Computed values

| formula | symmetry | theory | remark | top zone-centre optical mode [cm^-1] |
|---|---|---|---|---|
| MgZr$_3$Pt$_2$PdAl$_2$ | No. 38 | MACE-MPA-0 (machine-learned potential) | without LO-TO splitting | 315 |
| Rb$_2$AgCoCl$_6$ | No. 164 | GGA-PBEsol | without LO-TO splitting | 335 |
| Ag$_3$Cu$_4$ | No. 166 | GGA-PBEsol | without LO-TO splitting | 251 |
| LaScNi$_2$Ga$_2$ | No. 164 | GGA-PBEsol | without LO-TO splitting | 254 |
| V$_5$Se$_2$S$_2$ | No. 12 | PET-OMat-S (machine-learned potential) | without LO-TO splitting | 380 |
| Ti$_2$CoCu | No. 99 | SevenNet-l3i5 (machine-learned potential) | doubtful: it relaxed to a cell whose proportions differ from the given one's by over 8%; without LO-TO splitting | 297 |
| Ta$_2$W$_3$ | No. 123 | GGA-PBEsol | without LO-TO splitting | 206 |
| RbAu$_2$AsS$_4$ | No. 23 | GAM | without LO-TO splitting | 394 |
| La$_6$PSb$_5$ | No. 12 | GGA-PBEsol | without LO-TO splitting | 192 |
| Ga$_3$AlSeTe$_5$ | No. 8 | GGA-PBEsol | without LO-TO splitting | 347 |
| Rb$_2$K$_2$BeAs$_2$ | No. 166 | GGA-PBEsol | without LO-TO splitting | 775 |
| TiZnGa | No. 194 | GGA-PBEsol | without LO-TO splitting | 264 |
| BaIn$_2$Ga | No. 38 | GGA-PBEsol | without LO-TO splitting | 144 |
| BiAsS$_3$ | No. 62 | GGA-PBEsol | without LO-TO splitting | 312 |
| NaRhS$_2$ | No. 164 | GGA-PBEsol | without LO-TO splitting | 327 |
| Ti$_4$SnC$_2$P | No. 187 | GGA-PBEsol | without LO-TO splitting | 612 |
| Hf$_4$Se | No. 122 | MACE-MPA-0 (machine-learned potential) | without LO-TO splitting | 184 |
| CaMg$_2$P$_2$O$_8$ | No. 147 | MACE-MPA-0 (machine-learned potential) | without LO-TO splitting | 1135 |
| Sc4IrCu2Zn | R-3m | GGA-PBEsol | without LO-TO splitting | 254 |
| CoAuCu4Sn6 | P-3m1 | r²SCAN | without LO-TO splitting | 242 |
| Ba$_2$HfS$_2$Se$_2$ | No. 139 | PET-OMat-S (machine-learned potential) | without LO-TO splitting | 324 |
| TaNi2P2 | P-3m1 | GGA-PBEsol | without LO-TO splitting | 420 |
| Fe$_2$Co$_3$Ge | No. 164 | GGA-PBEsol | without LO-TO splitting | 267 |
| BaCrS$_3$ | No. 194 | GGA-PBEsol | without LO-TO splitting | 363 |
| CuAuSn | No. 216 | PET-MAD-S 1.6 (machine-learned potential) | without LO-TO splitting | 179 |
| CoAgAl$_2$ | No. 164 | PET-OMat-S (machine-learned potential) | without LO-TO splitting | 327 |
| Ti4FeNi | P4/mmm | GGA-PBEsol | without LO-TO splitting | 337 |
| Rh2In5 | C2/m | PET-OMat-S (machine-learned potential) | without LO-TO splitting | 208 |
| CaPtAuAl$_2$ | No. 129 | PET-OMAD-S (machine-learned potential) | without LO-TO splitting | 346 |
| Sr$_2$MgS$_3$ | No. 164 | PET-OMat-S (machine-learned potential) | without LO-TO splitting | 304 |
| Zr$_2$VCN$_2$ | No. 44 | MACE-MPA-0 (machine-learned potential) | without LO-TO splitting | 550 |
| Ir$_8$Cu | No. 139 | GGA-PBEsol | without LO-TO splitting | 201 |